Computed values

| crystal | space group | system | theory | remark | result |
|---|---|---|---|---|---|
| the reaction N2H4* → 2 NH2* on Rh(111) precovered with 1.9 (Cp) per nm² | - | 1.57 nm² cell | harmonic transition-state theory on optB88-vdW//rev-vdW-DF2 | the same calculation in rev-vdW-DF2 missed its lab check on clean surfaces' barriers; any barrier to entering the layer is left out | log10 of the reactive sticking coefficient at 300 °C, neglecting site blocking by the layer 0.0 |
| (10-10) LaCl3 | - | reaction La(OCH3)* + Cl* + CH3OH(g) → La(OCH3)2* + HCl(g) at a top La atom (originally bonded to 8 Cl), 1.96 nm² surface cell | RPBE//r2SCAN+rVV10 | not checked against measurements | ΔE of ligand uptake 0.68 eV |
| non-crystalline In-Ga oxide of metal composition In:Ga = 3:1 | - | O atom (of a hydroxyl; neighbours In at 2.20 Å (which has 5 O), In at 2.24 Å (6 O), In at 2.27 Å (6 O); H at 1.017 Å; 1.02 Å from the defect) at an O vacancy holding two H (charge +2; as one H on metal and a hydroxyl; the missing O was bonded to 4 In; nearest metals In at 2.2 Å, In at 2.2 Å, In at 2.2 Å, In at 2.7 Å and In at 3.8 Å) | LAK on r2SCAN geometries | such values missed their lab check; a learned potential made the glass; the sign means little, as η is near 1 | oxygen-17 quadrupolar coupling C_Q -3.66 MHz; quadrupole asymmetry parameter η 0.97 |
| Zn2SnO4 (P4122) with H on 1.56% of the O sites (7.7×10²⁰ cm⁻³) | - | periodic array of neutral dopants, site beside 3 Zn and 1 Sn, at the undoped r2SCAN lattice, site symmetry 1, no spin-orbit coupling | TASK on r2SCAN geometries | not checked against measurements | doped-to-undoped band velocity ratio at the Fermi surface, corrected for supercell band folding 0.80; Bloch spectral weight of the unfolded band at the Fermi level E_F 81 %; hydrogen admixture in the band at the Fermi energy 0.7 %; band weight on replaced host atom (undoped, at FS) 0.8 % |
| monoclinic zirconium dioxide | No. 14 | Zr_i, net magnetization 0 μB (q = 0), 1 μB (q = -1), metastable geometry for q = 0 | DD-r2SCAN | a lower electronic state was found; such values missed their lab check | E(q = 0, R_eq of q = -1) − E(q = 0, R_eq of q = 0) 0.72 eV |
| CO on fluorine-treated MgO(111), bridging F density 13.1 nm⁻² | - | molecular adsorption, coverage 1.09 nm⁻² | RPBE-D3//r2SCAN+rVV10 | not checked against measurements | adsorption energy (negative if bound) -0.13 eV |
| magnesium- and hafnium-codoped wurtzite GaN, with 16.7% and 16.7% of cation sites occupied, respectively | - | (0001)-oriented film at 0% biaxial strain, single Ga32Mg8Hf8N48 special quasirandom structure | r2SCAN+rVV10 | - | effective coordination number around Ga 3.9; average bond length l_av of Ga 1.955 angstrom; effective coordination number around Mg 4.0; average bond length l_av of Mg 2.063 angstrom; effective coordination number around Hf 4.0; average bond length l_av of Hf 2.042 angstrom |
| 3C-SiC | F-43m | Cu on Si's site, net spin 2 μB at charge +1 and 3 μB at charge 0 | HISS | the spin is unsure | generalized coordinate change ΔQ, charge states +1/0 0.68 amu^½ Å; maximum atomic displacement between charge states +1 and 0 0.05 angstrom |